Simulation summary

Task: estimate the harmonic transition-state theory on rev-vdW-DF2 result for the reaction NH₃* + O* → NH₂* + OH* on Si-terminated tetragonal MoSi₂(112) (remark: this method missed its lab check on barriers; the surface itself rearranges; the barrier may be too low, as DFT didn't follow the whole path).
Answer: log10 of the backward rate constant in s⁻¹ (300 °C, per site at unit coverages) 5.5

Q: What does harmonic transition-state theory on rev-vdW-DF2 give for the dissociation of BH₂N(C(CH₃)(NCH₃))(CH₃)* into Me-amd* and BH₂* on Ir(111) (Me-amd: N,N'-dimethylacetamidinate) (remark: this method missed its lab check on barriers; only an estimate, as no saddle converged; further bonds break past the saddle)?
A: The log10 of the backward rate constant in s⁻¹ (300 °C, per site at unit coverages) is 7.0 and the log10 of the reaction probability per collision from the gas (300 °C) is 0.0.

Task: estimate the harmonic transition-state theory on rev-vdW-DF2 result for the reaction SiH2I* → SiH2* + I* on Mo(111) (remark: this method missed its lab check on barriers; no saddle, as the path falls straight to the products; a reactant or product has no intact minimum).
Answer: log10 of the backward rate constant in s⁻¹ (300 °C, per site at unit coverages) 0.8

Q: What does harmonic transition-state theory on optB88-vdW//rev-vdW-DF2 give for the reaction cyclo[CH(SiI)CHCHCHCH]* → (Cp)* + SiI* on Si-terminated NbSi2(10-12) (remark: the same calculation in rev-vdW-DF2 missed its lab check on barriers; a pose with a barely broken bond is lower; the barrier may be too low, as DFT didn't follow the whole path)?
A: The log10 of the backward rate constant in s⁻¹ (300 °C, per site at unit coverages) is 6.1.

Task: estimate the harmonic transition-state theory on RPBE//rev-vdW-DF2 result for the reaction Ru(acac)2(CO)2* → Ru(CH3C(O)CHC(CH2)O)(acac)(CO)2* + H* on Ru(10-15) (acac: acetylacetonate).
Answer: log10 of the backward rate constant in s⁻¹ (300 °C, per site at unit coverages) -5.0 and log10 of the reaction probability per collision from the gas (300 °C) -14.3

Task: estimate the harmonic transition-state theory on rev-vdW-DF2 result for the dissociation of Al(CH₃CH(CH₂)CH₃)2(Me-amd)* into Al(CH₃CH(CH₂)CH₃)(Me-amd)* and CH₃CH(CH₂)CH₃* on Al/Co-terminated CoAl(110) (Me-amd: N,N'-dimethylacetamidinate) (remark: this method missed its lab check on barriers; the saddle has no imaginary mode on a rigid slab).
Answer: log10 of the backward rate constant in s⁻¹ (300 °C, per site at unit coverages) 2.1 and log10 of the reaction probability per collision from the gas (300 °C) 0.0

Task: estimate the harmonic transition-state theory on optB88-vdW//rev-vdW-DF2 result for I atom transfer from adsorbed SiI₂OCH₃ to the Si-terminated TaSi₂(101̄2) surface, leaving SiIOCH₃* (remark: the same calculation in rev-vdW-DF2 missed its lab check on barriers; a pose with a barely broken bond is lower; the surface itself rearranges).
Answer: log10 of the backward rate constant in s⁻¹ (300 °C, per site at unit coverages) 7.4

Task: estimate the harmonic transition-state theory on optB88-vdW//rev-vdW-DF2 result for the surface reaction NH₂_ads + O_ads → NH_ads + OH_ads on Si-terminated CoSi₂(111) (remark: the same calculation in rev-vdW-DF2 missed its lab check on barriers).
Answer: log10 of the backward rate constant in s⁻¹ (300 °C, per site at unit coverages) 13.0